HSE06 hybrid DFT run on diamond (C), H_i–Mg_C pair, charge +1, spin 1, about C3v symmetry, nucleus: C with 4 C at 1.52 to 1.55 Å, 2.28 Å from the atom with the most spin, mean of 6 alike finished: ¹³C Fermi contact term a = 13.4 MHz, b(¹³C) (where A∥ = a + 2b) = 2.77 MHz, atomic spin population (Voronoi partitioning) = 0.039 electrons, Ns↑ − Ns↓ in the atom's PAW sphere = 0.004 electrons, integrated p spin density inside the atomic PAW sphere = 0.026 electrons
r2SCAN on HSE06 geometries run on 4H-SiC, P_Si–P_C pair, 4H polytype, charge +1, spin 1/2, on the hexagonal site of C and the quasi-cubic site of Si, about Cs symmetry, nucleus: C with 1 P at 1.80 Å and 3 Si at 1.90 to 1.91 Å, 1.8 Å from the atom with the most spin (remark: this charge is never the stable one; in a test radical the isotropic part was over 25% off the all-electron value) finished: ¹³C Fermi contact term a = 66.8 MHz, b(¹³C) (where A∥ = a + 2b) = 1.38 MHz